First-principles data

amorphous SiBCN network in which 8% of the atoms are hydrogen (simulation cell Si₂₈B₂₄N₅₄C₈H₁₀), reaction Si-C + HBr → Si-Br + H-C of one molecule with one Si-C bond, lowest found in a search over such bonds by PBE0-D3(BJ) on r2SCAN+rVV10 geometries (remark: the same calculation in r2SCAN+rVV10 missed its lab check on reaction energies; the glass is a bond-switching model; this glass's gap and easiest reactions may be those of defects; the attacked bond doesn't fully break) -> E(product) − E(empty glass) − E(free molecule) -2.86 eV
gaseous Si(CH2tBu)(OMe)3 by PBE0-D3(BJ) -> Si-L bond length (L bound through C) 1.860 angstrom, shortest Si-O bond length (center to ligand) 1.632 angstrom, longest Si-O bond length, centre to ligand 1.643 angstrom, IAO atomic charge at the Si centre 1.67 e, QTAIM charge on the central Si 3.16 e
CH₂CCHC on Ir(111) by rev-vdW-DF2 -> shortest C-Ir distance (adsorbate C, surface Ir) 1.97 angstrom, maximum C–C bond distance in the adsorbate 1.47 angstrom, C–H bond length in the adsorbate 1.10 angstrom
bare NiAl(110), S atom (bonded to 2 Ni and 2 Al of the surface) of adsorbed atomic S, coverage 1.08 per nm² by r2SCAN ΔSCF on r2SCAN+rVV10 geometries (remark: its lab check passed, but had no case like this) -> EB(S 2p3/2) (EF = 0, calibrated to one experimental line) 161.43 eV
bare W(110), surface W atom (bonded to 10 W, and to N, C and Si of the adsorbate; 0.1 Å above the adsorbate-free surface's top heavy atom) beside reacted SiH(NMe2)3 (split into C6H18N3Si (on W) and H (on W)), coverage 0.88 per nm² by r2SCAN on r2SCAN+rVV10 geometries (remark: other products may be lower) -> ground-state Bader charge of W 0.34 e, final-state Bader charge of W, including the core-hole charge -0.27 e
reaction Ni(iPr-dad)2(g) + 2 SiH4(g) → NiSi2(s) + 8/3 CH3C(CH2)NH2(g) + 4/3 CH2CNH(g) + 8/3 C2H4(g) + 10/3 H2(g), iPr-dad: 1,4-diisopropyl-1,4-diazabutadiene by RPBE//rev-vdW-DF2 (remark: this method missed its lab check, putting depositions too far uphill) -> reaction energy without zero-point or thermal corrections 1.64 eV, ΔG_rxn (200 °C, each gas at 1 bar) -4.26 eV, ΔG_rxn (300 °C, each gas at 1 bar) -5.39 eV, ΔG_rxn (400 °C, each gas at 1 bar) -6.53 eV
B31 NiSi, migration of the Au_Ni–V_Ni pair, path: the lowest for long-range travel along one line by RPBE (remark: a rival form or path lies close; not checked against measurements) -> pressure derivative of the migration barrier, dE_m/dP 3.3 Å^3, biaxial strain sensitivity of the activation energy for migration, (001) plane, tension positive 1 meV/%, strain derivative of the migration barrier for uniaxial stress along [100] (tensile strain positive) 16 meV/%
fcc Cu(111) / Al-terminated Cmmm Al2Ti(001) junction, listed from the bottom up, matched at 18:4 surface cells, strained by up to 2.5%, each crystal's close-packed rows turned from the last one's by 2° by DFT (r2SCAN) (remark: an idealized interface) -> Q_Bader/A of the lower Cu -6.6 e/nm², net Bader charge per area of the upper Al₂Ti 6.6 e/nm²